Task: estimate the r2SCAN+rVV10 result for Cs2Po in Fm-3m.
Answer: one-dimensional rms displacement of Cs atoms at 0 K 0.056 Å and one-dimensional rms displacement of Po atoms at 0 K 0.047 Å

Task: estimate the DFT-r2SCAN result for SrB2O4 in Pbcn.
Answer: one-dimensional rms displacement of Sr atoms at 0 K 0.040 Å, one-dimensional rms displacement of B atoms at 0 K 0.056 Å and one-dimensional rms displacement of O atoms at 0 K 0.063 Å

Q: What does DFT-r2SCAN give for Y3RuO7 in C2221?
A: The one-dimensional rms displacement of Y atoms at 0 K is 0.037 Å, the one-dimensional rms displacement of Ru atoms at 0 K is 0.030 Å and the one-dimensional rms displacement of O atoms at 0 K is 0.057 Å.

Task: estimate the r2SCAN+U result for AgZnCrF6 in P-31c.
Answer: one-dimensional rms displacement of Ag atoms at 0 K 0.047 Å, one-dimensional rms displacement of Zn atoms at 0 K 0.047 Å, one-dimensional rms displacement of Cr atoms at 0 K 0.043 Å and one-dimensional rms displacement of F atoms at 0 K 0.067 Å